First-principles data

## bare Cu(111), tetrakis(dimethylamido)hafnium adsorbed on a full inhibitor layer of 1-hexyne (bound by BuCCH → C6H9* + ½ H2; 6.1 per nm²), less one molecule per cell,, 1.48 nm² cell
r2SCAN+rVV10 results
remark: the reference layer relaxed to a lower form
nearest molecule-to-inhibitor H-H distance: 2.15 angstrom
height of the precursor Hf atom above the topmost heavy atom of the undisturbed layer: 2.1 angstrom
net Bader charge of the adsorbed molecule: 0.01 e